DFT results

Q: What does HSE06 give for La vacancy in beta-La2WO6 in P212121 (site 4a at 0.24 0.05 0.17) (remark: further charges may be stable)?
A: The (+3/+2) charge transition level above the VBM is 0.94 eV, the (+3/+2) charge transition level below the CBM is 3.81 eV, the (+2/+1) charge transition level above the VBM is 0.98 eV, the (+2/+1) charge transition level below the CBM is 3.77 eV, the (+1/0) charge transition level above the VBM is 1.57 eV and the (+1/0) charge transition level below the CBM is 3.17 eV.

Q: What does HSE06 give for the Al self-interstitial (Al_i) in aluminium selenide in Cc (remark: further charges may be stable)?
A: The (+3/+1) charge transition level below the CBM is 1.69 eV, the (+1/-1) charge transition level above the VBM is 2.64 eV and the (+1/-1) charge transition level below the CBM is 0.32 eV.

Task: estimate the r²SCAN result for migration of the Ti interstitial in rutile germanium oxide (net charge +4) (remark: In r2SCAN a form with the displaced host atom further from the guest, or the host further rearranged, lies up to 0.3 eV below the lowest compact form).
Answer: Em along [0 0 1] 0.89 eV and migration barrier ΔEm in all three dimensions (upper limit) 0.95 eV

Task: estimate the DD-RSH-CAM result for interstitial H in Sr3Al2P4 in C2/c.
Answer: (+1/-1) charge transition level above the VBM 1.51 eV and (+1/-1) charge transition level below the CBM 0.66 eV